Simulation summary

At the r2SCAN with HSE06 band edges level, an As-on-Se antisite in CdAl4As4Se [R3m] (remark: further charges may be stable) shows a number of unpaired electrons (q = 0) of 1 and a number of unpaired electrons (q = -1) of 0.00.